First-principles data

Task: estimate the G0W0@r2SCAN result for Re₂AlSi₃ (#99).
Answer: G0W0 quasiparticle lifetime of electrons 2 eV above the Fermi level 7.4 fs, mean free path for inelastic scattering of 2 eV electrons at the G0W0 level 3.4 nm, mean free path for inelastic scattering of 5 eV electrons at the G0W0 level 1.93 nm, G0W0 quasiparticle lifetime of holes 2 eV below the Fermi level 22.7 fs and hole λ_inel (2 eV, G₀W₀) 6.9 nm

Q: What does G0W0@r2SCAN give for Hf₃Te (#221)?
A: The G0W0 quasiparticle lifetime of electrons 2 eV above the Fermi level is 5.7 fs, the mean free path for inelastic scattering of 2 eV electrons at the G0W0 level is 3.0 nm, the mean free path for inelastic scattering of 5 eV electrons at the G0W0 level is 0.6 nm, the G0W0 quasiparticle lifetime of holes 2 eV below the Fermi level is 2.9 fs and the hole λ_inel (2 eV, G₀W₀) is 1.4 nm.

Task: estimate the G0W0@r2SCAN result for SrCu₅P₃ (#63).
Answer: G0W0 quasiparticle lifetime of electrons 2 eV above the Fermi level 15.5 fs, mean free path for inelastic scattering of 2 eV electrons at the G0W0 level 6.2 nm, mean free path for inelastic scattering of 5 eV electrons at the G0W0 level 1.3 nm, G0W0 quasiparticle lifetime of holes 2 eV below the Fermi level 5.6 fs and hole λ_inel (2 eV, G₀W₀) 1.2 nm

Task: estimate the G0W0@r2SCAN result for Sc₂NiS (#166) (start: r²SCAN).
Answer: G0W0 quasiparticle lifetime of electrons 2 eV above the Fermi level 5.3 fs, mean free path for inelastic scattering of 2 eV electrons at the G0W0 level 1.03 nm, G0W0 quasiparticle lifetime of holes 2 eV below the Fermi level 6.0 fs, hole λ_inel (2 eV, G₀W₀) 0.5 nm and mean free path for inelastic scattering of 5 eV electrons at the G0W0 level 0.5 nm

Task: estimate the G0W0@r2SCAN result for MoTc (#221).
Answer: G0W0 quasiparticle lifetime of electrons 2 eV above the Fermi level 4.2 fs, mean free path for inelastic scattering of 2 eV electrons at the G0W0 level 2.1 nm, mean free path for inelastic scattering of 5 eV electrons at the G0W0 level 1.7 nm, G0W0 quasiparticle lifetime of holes 2 eV below the Fermi level 10.9 fs and hole λ_inel (2 eV, G₀W₀) 7.1 nm

Task: estimate the G0W0@r2SCAN result for YCoSi₂ (#63).
Answer: G0W0 quasiparticle lifetime of electrons 2 eV above the Fermi level 7.8 fs, mean free path for inelastic scattering of 2 eV electrons at the G0W0 level 3.6 nm, mean free path for inelastic scattering of 5 eV electrons at the G0W0 level 1.1 nm, G0W0 quasiparticle lifetime of holes 2 eV below the Fermi level 3.4 fs and hole λ_inel (2 eV, G₀W₀) 0.7 nm

Task: estimate the G0W0@r2SCAN result for Hf₄TaN₄ (#87).
Answer: G0W0 quasiparticle lifetime of electrons 2 eV above the Fermi level 9.0 fs, mean free path for inelastic scattering of 2 eV electrons at the G0W0 level 4.8 nm, mean free path for inelastic scattering of 5 eV electrons at the G0W0 level 0.8 nm, G0W0 quasiparticle lifetime of holes 2 eV below the Fermi level 4.8 fs and hole λ_inel (2 eV, G₀W₀) 2.6 nm

Task: estimate the G0W0@r2SCAN result for Y₅InSe₄ (#87).
Answer: G0W0 quasiparticle lifetime of electrons 2 eV above the Fermi level 5.9 fs, mean free path for inelastic scattering of 2 eV electrons at the G0W0 level 2.5 nm and mean free path for inelastic scattering of 5 eV electrons at the G0W0 level 0.7 nm

Task: estimate the G0W0@r2SCAN result for Sc₅Ga₂Sb₂ (#64).
Answer: G0W0 quasiparticle lifetime of electrons 2 eV above the Fermi level 4.1 fs, mean free path for inelastic scattering of 2 eV electrons at the G0W0 level 0.7 nm, mean free path for inelastic scattering of 5 eV electrons at the G0W0 level 0.2 nm, G0W0 quasiparticle lifetime of holes 2 eV below the Fermi level 5.3 fs and hole λ_inel (2 eV, G₀W₀) 1.1 nm

Task: estimate the G0W0@r2SCAN result for Mg₄ZnIn₃ (#123).
Answer: G0W0 quasiparticle lifetime of electrons 2 eV above the Fermi level 11.5 fs, mean free path for inelastic scattering of 2 eV electrons at the G0W0 level 15.8 nm, mean free path for inelastic scattering of 5 eV electrons at the G0W0 level 3.3 nm, G0W0 quasiparticle lifetime of holes 2 eV below the Fermi level 7.7 fs and hole λ_inel (2 eV, G₀W₀) 9.5 nm

Q: What does G0W0@r2SCAN give for skutterudite BaRu₄Sb₁₂?
A: The G0W0 quasiparticle lifetime of electrons 2 eV above the Fermi level is 14.8 fs, the mean free path for inelastic scattering of 2 eV electrons at the G0W0 level is 3.6 nm, the mean free path for inelastic scattering of 5 eV electrons at the G0W0 level is 1.9 nm, the G0W0 quasiparticle lifetime of holes 2 eV below the Fermi level is 4.1 fs and the hole λ_inel (2 eV, G₀W₀) is 1.3 nm.

Q: What does G0W0@r2SCAN give for Ti4Al3 (P6/mmm)?
A: The G0W0 quasiparticle lifetime of electrons 2 eV above the Fermi level is 3.9 fs, the mean free path for inelastic scattering of 2 eV electrons at the G0W0 level is 1.3 nm, the mean free path for inelastic scattering of 5 eV electrons at the G0W0 level is 0.4 nm, the G0W0 quasiparticle lifetime of holes 2 eV below the Fermi level is 3.1 fs and the hole λ_inel (2 eV, G₀W₀) is 1.4 nm.

Q: What does G0W0@r2SCAN give for Nb₂Ru₆B (#225)?
A: The G0W0 quasiparticle lifetime of electrons 2 eV above the Fermi level is 11.6 fs, the mean free path for inelastic scattering of 2 eV electrons at the G0W0 level is 3.2 nm, the mean free path for inelastic scattering of 5 eV electrons at the G0W0 level is 1.0 nm, the G0W0 quasiparticle lifetime of holes 2 eV below the Fermi level is 5.6 fs and the hole λ_inel (2 eV, G₀W₀) is 1.8 nm.

Q: What does G0W0@r2SCAN give for Ca4YSe5 (I4/mmm)?
A: The G0W0 quasiparticle lifetime of electrons 2 eV above the Fermi level is 4.0 fs, the mean free path for inelastic scattering of 2 eV electrons at the G0W0 level is 1.9 nm and the mean free path for inelastic scattering of 5 eV electrons at the G0W0 level is 0.93 nm.

Task: estimate the G0W0@r2SCAN result for Ti₃AlC₄ (#221).
Answer: G0W0 quasiparticle lifetime of electrons 2 eV above the Fermi level 20.5 fs, mean free path for inelastic scattering of 2 eV electrons at the G0W0 level 11.6 nm, mean free path for inelastic scattering of 5 eV electrons at the G0W0 level 1.5 nm, G0W0 quasiparticle lifetime of holes 2 eV below the Fermi level 5.2 fs and hole λ_inel (2 eV, G₀W₀) 1.9 nm

Q: What does G0W0@r2SCAN give for Cu3Au-type ScIr₃?
A: The G0W0 quasiparticle lifetime of electrons 2 eV above the Fermi level is 5.0 fs, the mean free path for inelastic scattering of 2 eV electrons at the G0W0 level is 2.3 nm, the mean free path for inelastic scattering of 5 eV electrons at the G0W0 level is 1.5 nm, the G0W0 quasiparticle lifetime of holes 2 eV below the Fermi level is 3.4 fs and the hole λ_inel (2 eV, G₀W₀) is 1.3 nm.

Task: estimate the G0W0@r2SCAN result for NbV2C (Cmcm).
Answer: G0W0 quasiparticle lifetime of electrons 2 eV above the Fermi level 8.8 fs, mean free path for inelastic scattering of 2 eV electrons at the G0W0 level 2.3 nm, mean free path for inelastic scattering of 5 eV electrons at the G0W0 level 0.4 nm, G0W0 quasiparticle lifetime of holes 2 eV below the Fermi level 5.5 fs and hole λ_inel (2 eV, G₀W₀) 1.2 nm

Task: estimate the G0W0@r2SCAN result for MgV4Os5 (P4/mmm).
Answer: G0W0 quasiparticle lifetime of electrons 2 eV above the Fermi level 3.0 fs, mean free path for inelastic scattering of 2 eV electrons at the G0W0 level 0.7 nm, mean free path for inelastic scattering of 5 eV electrons at the G0W0 level 1.2 nm, G0W0 quasiparticle lifetime of holes 2 eV below the Fermi level 13.4 fs and hole λ_inel (2 eV, G₀W₀) 4.98 nm

Task: estimate the G0W0@r2SCAN result for HfTe (P4/nmm).
Answer: G0W0 quasiparticle lifetime of electrons 2 eV above the Fermi level 4.2 fs, mean free path for inelastic scattering of 2 eV electrons at the G0W0 level 1.9 nm, mean free path for inelastic scattering of 5 eV electrons at the G0W0 level 0.9 nm, G0W0 quasiparticle lifetime of holes 2 eV below the Fermi level 5.8 fs and hole λ_inel (2 eV, G₀W₀) 1.2 nm

Task: estimate the G0W0@r2SCAN result for Nb₂AuAl₃ (#194).
Answer: G0W0 quasiparticle lifetime of electrons 2 eV above the Fermi level 7.9 fs, mean free path for inelastic scattering of 2 eV electrons at the G0W0 level 2.5 nm, mean free path for inelastic scattering of 5 eV electrons at the G0W0 level 1.0 nm, G0W0 quasiparticle lifetime of holes 2 eV below the Fermi level 6.6 fs and hole λ_inel (2 eV, G₀W₀) 2.09 nm

Q: What does G0W0@r2SCAN give for LuPd₂Si (#62)?
A: The G0W0 quasiparticle lifetime of electrons 2 eV above the Fermi level is 8.1 fs, the mean free path for inelastic scattering of 2 eV electrons at the G0W0 level is 1.9 nm, the mean free path for inelastic scattering of 5 eV electrons at the G0W0 level is 0.7 nm, the G0W0 quasiparticle lifetime of holes 2 eV below the Fermi level is 8.5 fs and the hole λ_inel (2 eV, G₀W₀) is 1.8 nm.

Task: estimate the G0W0@r2SCAN result for Ca₃Sn (#221).
Answer: G0W0 quasiparticle lifetime of electrons 2 eV above the Fermi level 8.4 fs, mean free path for inelastic scattering of 2 eV electrons at the G0W0 level 2.3 nm, mean free path for inelastic scattering of 5 eV electrons at the G0W0 level 0.38 nm, G0W0 quasiparticle lifetime of holes 2 eV below the Fermi level 3.1 fs and hole λ_inel (2 eV, G₀W₀) 1.3 nm

Task: estimate the G0W0@r2SCAN result for Ti₂ZnN (#63).
Answer: G0W0 quasiparticle lifetime of electrons 2 eV above the Fermi level 4.0 fs, mean free path for inelastic scattering of 2 eV electrons at the G0W0 level 0.9 nm, mean free path for inelastic scattering of 5 eV electrons at the G0W0 level 0.3 nm, G0W0 quasiparticle lifetime of holes 2 eV below the Fermi level 4.1 fs and hole λ_inel (2 eV, G₀W₀) 1.26 nm

Q: What does G0W0@r2SCAN give for ordered AgCd₀.₅Zn₀.₅ (#123)?
A: The G0W0 quasiparticle lifetime of electrons 2 eV above the Fermi level is 20.0 fs, the mean free path for inelastic scattering of 2 eV electrons at the G0W0 level is 22.8 nm, the mean free path for inelastic scattering of 5 eV electrons at the G0W0 level is 5.18 nm, the G0W0 quasiparticle lifetime of holes 2 eV below the Fermi level is 11.8 fs and the hole λ_inel (2 eV, G₀W₀) is 14.3 nm.